r2SCAN meta-GGA run on MgTi4(PO4)6 in R-3, at 600 K finished: frequency below which heat is carried in 100 nm grains (50%) = 77 cm-1, frequency below which heat is carried in 100 nm grains (90%) = 353 cm-1
r2SCAN meta-GGA run on monoclinic K2SrZn2O4 in No. 12, calculated at 300 K finished: frequency below which heat is carried in 100 nm grains (50%) = 63 cm-1, frequency below which heat is carried in 100 nm grains (90%) = 205 cm-1